G₀W₀@r2SCAN + r2SCAN relaxation energies run on zircon-type ZrSiO₄, Zr-site Ti (TiZr) (remark: less sure for a partly filled d or f shell; the host's gap may be too narrow; not converged with the cell's size; not checked against measurements) finished: E(0/-1) - E_VBM = 4.11 eV
hybrid DFT (HSE06) run on ordered Hf₀.₅Zr₀.₅O₂ (space group No. 2), Hf-site Er (ErHf), alloy with an ordered atomic arrangement (remark: the host's gap may be too narrow; not checked against measurements; 4f levels left out) finished: E(+1/-1) - E_VBM = 0.86 eV, E_CBM - E(+1/-1) = 4.59 eV
DD-RSH-CAM + a hydrogenic model with r2SCAN's band mass run on ordered Ge₀.₂₅Si₀.₇₅ (space group No. 115), Si-site Sb (SbSi), ordered alloy, host site 2g (neighbors: 2 × Si, 2 × Ge, ⟨d⟩ = 2.38 Å) (remark: this method missed its lab check) finished: E(+1/0) - E_VBM = 0.87 eV, E_CBM - E(+1/0) = 0.03 eV
DFT (r2SCAN) run on beta-silicon nitride (space group No. 176), C–vacancy complex (CN–VN), most favourable atomic arrangement for each defect charge (remark: not checked against measurements) finished: E(+2/0) - E_VBM = 0.48 eV, dε(+2/0)/dP, referenced to the VBM = -25 meV/GPa, shift per unit pressure of the (+2/0) trap depth measured from the conduction band edge, EC − ET = 40 meV/GPa
DD-RSH-CAM + a hydrogenic model with r2SCAN's band mass run on CuAu-ordered Ga₀.₅Al₀.₅As (space group No. 115), Ga-site Be (BeGa), alloy with an ordered atomic arrangement (remark: this method missed its lab check) finished: E(0/-1) - E_VBM = 0.04 eV, E_CBM - E(0/-1) = 1.99 eV
r2SCAN with HSE06 band edges run on ferroelectric lithium tantalate, Ta-site B (BTa) (remark: the carriers may be the host's own; a charge may not be stable; the host's gap is unsure; the carriers probably lie mostly on the host's atoms) finished: E(+4/+3) - E_VBM = 0.34 eV, E_CBM - E(+4/+3) = 5.10 eV
dielectric-dependent range-separated hybrid r2SCAN run on F atom adsorbed on the surface of a freestanding 1T-SnS₂ monolayer (remark: the same atoms are lower as another defect; such values missed their lab check) finished: E(+1/-1) - E_VBM = 1.90 eV, E_CBM - E(+1/-1) = 1.69 eV, ε(+1/-1) vs. vacuum = -6.13 eV
hybrid DFT (HSE06) run on monoclinic HfO2 (space group P21/c), Se on O's site, on the O site with 3 Hf neighbours at a mean 2.08 Å, net spin 0 μB at charge +6 and 1 μB at charge +5, in a metastable form at charge +5 (remark: it has rearranged away from the named sites; one charge is never the lowest (negative U); an unsure charge correction) finished: E(+6/+5) - E_VBM = 1.83 eV, E_CBM - E(+6/+5) = 3.89 eV
DFT (r2SCAN) run on silicon, monovacancy (VSi), spin-polarized, total moment 0 μB at charge state 0 and 1 μB at charge state -1 (remark: the spin is unsure; this method missed its lab check) finished: E(0/-1) - E_VBM = 0.55 eV, E_CBM - E(0/-1) = 0.22 eV
r2SCAN+rVV10 + spin-orbit coupling run on Zn_Ga in free-standing monolayer GaS (remark: such values missed their lab check) finished: E(+1/0) - E_VBM = 0.30 eV, E_CBM - E(+1/0) = 2.50 eV, ε(+1/0) vs. vacuum = -6.19 eV, E(0/-1) - E_VBM = 1.00 eV, E_CBM - E(0/-1) = 1.80 eV, ε(0/-1) vs. vacuum = -5.49 eV
DD-r2SCAN run on α-Al2O3 (space group R-3c), Sb on Al's site, net spin 1 μB at charge -1 and 0 μB at charge -2 finished: E(-1/-2) - E_VBM = 8.07 eV, E_CBM - E(-1/-2) = 2.08 eV
hybrid DFT (HSE06) run on vacancy of Sb in free-standing monolayer antimonene (buckled honeycomb) (remark: such values missed their lab check) finished: E(0/-1) - E_VBM = 1.47 eV, E_CBM - E(0/-1) = 0.33 eV, ε(0/-1) vs. vacuum = -3.77 eV
DD-r2SCAN run on carbon (space group No. 227), N–O complex (NC–OC), most favourable atomic arrangement for each defect charge finished: E(0/-1) - E_VBM = 4.55 eV, dε(0/-1)/dP, referenced to the VBM = 4 meV/GPa, shift per unit pressure of the (0/-1) trap depth measured from the conduction band edge, EC − ET = 1 meV/GPa
G₀W₀@r2SCAN + r2SCAN relaxation energies run on beta-gallium oxide, O-site S (SO), 4i lattice site, nearest-neighbour shell of 3 Ga atoms, mean separation 1.91 Å (remark: the host's gap may be too narrow; not converged with the cell's size; not checked against measurements) finished: E(+2/0) - E_VBM = 1.66 eV
hybrid DFT (HSE06) run on indium gallium zinc oxide (space group No. 160), In-site Ce (CeIn) (remark: less sure for a partly filled d or f shell; the host's gap may be too narrow; not checked against measurements) finished: E(+1/0) - E_VBM = 2.70 eV, E_CBM - E(+1/0) = 0.34 eV
DFT (r2SCAN) run on N occupying the oxygen site in a-In₂O₃, at the oxygen site with four indium nearest neighbours at 2.06, 2.13, 2.21 and 2.44 Å prior to defect formation (remark: a learned potential made the glass; not checked against measurements, and a related check on crystals missed; one site in one model; in a larger cell the conduction band may take its electrons) finished: E(+1/-1) - E_VBM = 0.64 eV
r2SCAN+rVV10 + spin-orbit coupling run on free-standing 2H-WSe₂ monolayer with an O interstitial inside the layer (remark: such values missed their lab check) finished: E(0/-1) - E_VBM = 1.74 eV, E_CBM - E(0/-1) = -0.33 eV, ε(0/-1) vs. vacuum = -3.34 eV
hybrid DFT (HSE06) run on 4H-silicon carbide (space group No. 186), C-site Y (YC), at the 2a Wyckoff position with 4 Si nearest neighbours, average distance 1.89 Å (remark: the host's gap may be too narrow; not checked against measurements) finished: E(+4/+3) - E_VBM = 0.50 eV, E_CBM - E(+4/+3) = 2.64 eV, E(+3/+2) - E_VBM = 1.22 eV, E_CBM - E(+3/+2) = 1.92 eV, E(+2/+1) - E_VBM = 1.96 eV, E_CBM - E(+2/+1) = 1.18 eV
r2SCAN with HSE06 band edges run on PZT 50/50 (space group No. 160), Ti-site Mo (MoTi) (remark: less sure for a partly filled d or f shell; a charge may not be stable; the host's gap is unsure) finished: E(+1/0) - E_VBM = 2.62 eV, E_CBM - E(+1/0) = 1.25 eV, E(0/-1) - E_VBM = 2.81 eV, E_CBM - E(0/-1) = 1.07 eV
DD-RSH-CAM run on zinc-blende InAs (space group F-43m), Ti on In's site (remark: spin-orbit coupling matters here, and is left out; less sure for a partly filled d or f shell; this method missed its lab check) finished: E(+1/0) - E_VBM = 0.12 eV, E_CBM - E(+1/0) = 0.41 eV
dielectric-dependent range-separated hybrid r2SCAN run on Ir substituting for Mo in free-standing monolayer 2H-MoSe₂ (remark: such values missed their lab check) finished: E(0/-1) - E_VBM = 1.90 eV, E_CBM - E(0/-1) = 0.54 eV, ε(0/-1) vs. vacuum = -4.09 eV
HSE06 on r2SCAN geometries run on extra aluminum atom in phosphosilicate glass with a 1:8 P-to-Si ratio, averaged over the lowest-energy site in each cell (remark: not checked against measurements; the glass is a bond-switching model) finished: E(+3/+1) - E_VBM = 1.71 eV
r2SCAN+rVV10 run on Ru substituting for S in free-standing monolayer 2H-MoS₂ (remark: such values missed their lab check) finished: E(+1/0) - E_VBM = 0.23 eV, E_CBM - E(+1/0) = 1.54 eV, ε(+1/0) vs. vacuum = -5.93 eV, E(0/-1) - E_VBM = 1.86 eV, E_CBM - E(0/-1) = -0.09 eV, ε(0/-1) vs. vacuum = -4.30 eV
HSE06 + a hydrogenic model with r2SCAN's band mass run on α-SnO (space group P4/nmm), Sc on Sn's site (remark: an unsure finite-size correction; less sure for a partly filled d or f shell; this method missed its lab check) finished: E(+1/0) - E_VBM = 0.33 eV, E_CBM - E(+1/0) = 0.01 eV